Calculated properties

1. Tl2InGaTe4 (I-42m): r²SCAN+rVV10 magnetic moment 0.0 μB per atom
2. B-V2O5 (C2/c), gap: HSE06, wavelength: 248, thickness: 500: an independent-particle absorption spectrum (r²SCAN+U, shifted to HSE06's gap) calculated absorption onset offset E_onset − Eg 0.20 eV, n at 248 nm 2.80, 248 nm birefringence 1.218; vs experimental value: V2O5 (Pmmn): refractive index 2.42
3. W3N2 (R-3m), (10-17)-oriented surface: r2SCAN meta-GGA specific surface energy 2.8 J m⁻²
4. ThTe (Fm-3m): r²SCAN+rVV10 magnetic moment 0.0 μB per atom
5. Cu2AgSnP7 (P-1): r2SCAN meta-GGA lattice thermal conductivity κa at 300 K from r2SCAN BTE calculations 1.77 W/m-K, lattice thermal conductivity along the b axis at 300 K (BTE, r2SCAN) 1.68 W/m-K, c-axis phonon thermal conductivity κph at T = 300 K (Boltzmann transport equation, r²SCAN meta-GGA) 1.73 W/m-K, mean free path above which phonons carry half of the heat at 300 K (Boltzmann transport, r²SCAN) 32.9 nm, isotope-pure κph at T = 300 K, averaged over directions (BTE, r2SCAN) 1.77 W/m-K, four-phonon scattering rate of heat-carrying phonons normalized to their total rate at 300 K (Boltzmann equation, r2SCAN functional) 13.4 %
6. W3Ge (Pm-3n): r2SCAN meta-GGA modulus of elasticity in shear 133 GPa, Young's modulus 345 GPa
7. CdBe4Te5 (P-4m2), (100)-oriented surface: r²SCAN+rVV10 specific surface energy 0.5 J m⁻²
8. K6(O2)Br4 (R-3c): r²SCAN+rVV10 heat of formation -1.6 eV per atom
9. MgSc2O4 (Imma): r2SCAN meta-GGA calculated band gap 3.5 eV
10. Cu2HfSe3 (C2/m): r²SCAN+rVV10 calculated band gap 0.7 eV
11. Ca2SiTeO7 (Imma): HSE06 hybrid DFT heat of formation -2.3 eV per atom
12. ThAl4C4 (I4/m): r2SCAN meta-GGA bulk modulus 172 GPa
13. SnMoO4 (I4_1/a): r2SCAN meta-GGA volume per atom 14 Å³/atom
14. Si3As4 (P2_1/m): r2SCAN meta-GGA modulus of elasticity in shear 13 GPa, Young's modulus 32 GPa
15. Ba4AlTaO8 (P2_1/c): HSE06 hybrid DFT calculated direct band gap 5.02 eV, calculated Eg (with SOC) 5.00 eV
16. ScSbO4 (Pnc2), (010)-oriented surface: r2SCAN meta-GGA specific surface energy 1.8 J m⁻²